{"compound": "[In(C₃H₄N₂)(H₂O)₅]³⁺(aq) ⇌ [In(C₃H₄N₂)(OH)(H₂O)₄]²⁺(aq) + H⁺(aq)", "system": "ligand, in any protonation state: pyrazole", "method": "DLPNO-CCSD(T)/CBS//B3LYP-D4 plus ωB97M-V/SMD solvation with no outer waters and a literature proton hydration energy", "remark": "the same calculation in ωB97M-V/SMD missed its lab check; the method's mean absolute error on like measurements is 4.4 log units; a structure keeps a stray imaginary mode", "dissociation constant (pKa, 25 °C)": -1.5}
{"compound": "dissociation of aqueous [Fe(OH)₂(H₂O)₃] into [Fe(OH)₃(H₂O)]⁻, H⁺ and H₂O", "method": "LC-ωPBE-D3(BJ)/SMD//B3LYP-D4 with no outer waters and a literature proton hydration energy", "remark": "the same calculation in ωB97M-V/SMD missed its lab check; the method's mean absolute error on like measurements is 4.1 log units", "dissociation constant (pKa, 25 °C)": 14.3}